Calculated properties

SG4 gives NH4At [P-43m] a hole effective mass m_h* harmonically averaged over directions of 0.778 m0.